Computed values

Task: estimate the DFT (r2SCAN) result for a-ZrO2/a-Al2O3 interface with a nearby oxygen vacancy (at a depth of 0.1 Å in amorphous Al2O3 from interface 1, with 1 Al and 2 Zr nearest neighbors) (remark: one site in one model; a metastable level in HSE06; the glass itself may hold the carrier; a nearby site is lower; a lower state of another sort isn't counted; the same calculation in HSE06 missed its lab check).
Answer: (0/-1) charge transition level above the VBM of amorphous ZrO2 3.66 eV

Q: What does TASK give for H interstitial near the amorphous ZrO2/amorphous SiO2 interface (depth of 4.6 Å in amorphous ZrO2 from interface 1, 1 O neighbor(s) in charge state +1, 3 Zr neighbor(s) in charge state -1) (remark: one site in one model; one charge is only metastable; the glass itself may hold the carrier; the H stays a proton, with its electrons on the stack's own atoms; the same calculation in HSE06 missed its lab check)?
A: The (+1/0) charge transition level above the VBM of amorphous ZrO2 is 4.95 eV.